hybrid DFT (HSE06) gives Ti6BAs2 in P-62m, hexagonal a volume of 15 Å³ per atom.
DFT-PBEsol predicts that ScLiSeTe in P3m1, trigonal (remark: without LO-TO splitting) has a highest zone-center phonon of 368 cm⁻¹.
rVV10 predicts that Al2GaTe3 in C2/m, monoclinic has a volume of 32 Å³ per atom.
r2SCAN+D3(BJ) predicts that AgMgCsS2 in Cmme, orthorhombic (remark: without LO-TO splitting) has a highest zone-center phonon of 397 cm⁻¹.
DFT-PBEsol predicts that ordered KAuI1.5Cl0.5 in Cm, monoclinic has a density of 3.747 g/cm³, a mean distance to the nearest neighbour of 2.631 Å, a lattice constant a of 15.74 Å, a lattice constant b of 5.478 Å, a lattice constant c of 9.289 Å and a β of the conventional cell of 100.5 °.
SevenNet-l3i5 (machine-learned potential) gives Y3HfO in Pm-3m a longitudinal speed of sound in a polycrystal of 4.221 km/s, a transverse speed of sound in a polycrystal of 1.960 km/s and an elastic Debye temperature of 234.8 K.
vdW-DF3-opt2 predicts that silver gallium selenide in P-4m2, tetragonal (remark: doubtful: it includes the strain energy of another functional's geometry) has an energy relative to the I-42d structure of 32.85 meV/atom.
SOGGA gives AlAgCsF6 in C2, monoclinic a density of states within about 0.2 eV of the Fermi level of 0.709 states/eV per atom.